DFT results

According to optB88-vdW//rev-vdW-DF2, HCOO adsorbed on (110)-oriented molybdenum after prior adsorption of 2.3 C₅H₅ groups per nm² (1.75 nm² of surface per periodic cell) (remark: the same calculation in rev-vdW-DF2 missed its lab check on clean surfaces; the clean surface's cell may differ in width) has a change in adsorbate binding energy from the clean surface (positive = weakened, negative = strengthened) of -0.11 eV.
At the RPBE//rev-vdW-DF2 level, Al(CH3)3* on acac-precovered NiAl(110) (mixed Al–Ni termination, 2.4 acac ligands/nm²) (1.64 nm² cell, acac: acetylacetonate) (remark: the same calculation in rev-vdW-DF2 missed its lab check on clean surfaces; the clean surface's cell may differ in width) shows a change in adsorbate binding energy from the clean surface (positive = weakened, negative = strengthened) of 1.18 eV.